DFT results

| compound | space group | case | theory | calculated band gap [eV] |
|---|---|---|---|---|
| GaAlS3 | C2/m, #12 | - | PBE | 1.41 |
| Ge8SSe7 | Pm | +1.5% biaxial strain in the (001) plane | HSE06@PBE | 1.41 |
| Sn3GeSi2N8 | Pm | -1.5% uniaxial strain along [010] | HSE06@PBE | 2.26 |
| ordered MgSn0.5Ge0.5N2 | Pc, #7 | - | mBJ | 2.95 |
| TaNbVN3 | Pm, #6 | - | PBE | 0.00 |
| Mo3Al5 | P4/mmm, #123 | +4.5% shear strain between [110] and [001] | r2SCAN | 0.00 |
| SiWO5 | I4mm | at 5 GPa | HSE06@PBE | 3.63 |
| Na5CoSO2 | P4/mmm | -1% biaxial strain in the (001) plane | PBE0 | 3.24 |